Calculated properties

crystal, symmetry, case, method, remark, result
ordered HgS0.5Se0.5, R-3m, -, PBE, doubtful, ΔEf 0.01 eV atom⁻¹
KScHf2O6, Amm2, -, PBE+U, -, mh* (harmonic average over directions) 1.786 m₀
Ti2Ni2Cu2Al9, P3m1, -, PET-OMat-S (machine-learned potential), -, minimum optical phonon frequency ω_min at the Γ point (imaginary modes negative) 70.65 1/cm
FeCo2Pt4, R-3m, -, EAM (force field), -, Hill-averaged shear modulus GH 65.43 GPa; VRH Young's modulus 179.5 GPa; elastic modulus C11 351.9 GPa; elastic modulus C12 196.8 GPa; elastic modulus C13 167.5 GPa; elastic modulus C33 336.8 GPa
NaMgAlS3, C2/c, -, PBEsol, without LO-TO splitting, highest phonon wavenumber at q = 0 (without LO–TO splitting) 540 1/cm
Hg2Zn5S6Se, R3m, -, SevenNet-l3i5 (machine-learned potential), -, minimum optical phonon frequency ω_min at the Γ point (imaginary modes negative) 19.29 1/cm
Cu6InBi, Pmm2, +1.5% isotropic strain within the (001) plane, LDA, -, atomic volume 14.2 Å3/atom
K2MnZnF6, P4/mmm, -, PBE+U, -, a-axis lattice constant 4.205 Å; cell parameter along the c axis 8.371 Å